Simulation summary

- hexagonal vanadium nitride (space group P-6m2), Mo dissolved, rich limits set by the pure elements or spontaneous vacancies, ignoring other compounds: PBEsol on r²SCAN geometries (remark: the same calculation in r2SCAN missed its lab check) equilibrium E_a for V-vacancy-assisted diffusion from the ground-state site, V-rich 7.43 eV, equilibrium activation energy Q for diffusion via V vacancies in the N-rich limit, measured from its lowest-energy site 4.67 eV